one-shot HSE06 on r2SCAN+rVV10 orbitals and geometries run on freestanding (001)-oriented Hf0.5Zr0.5O2 thin film 6 cation layers thick, cut from the ferroelectric orthorhombic Pca2_1 phase, polar axis c, Hf and Zr in alternate planes, 1×2 cell, with 2 × (OH⁻ added on the positive face and H⁺ added on the negative face), doped with 1 Ce for Hf per 53 Å² cell, dopants in the outermost cation layer at the polarization's positive face (remark: not checked against measurements) finished: solution energy (taking up fluorite CeO2 and giving off monoclinic HfO2) = -0.258 eV per Ce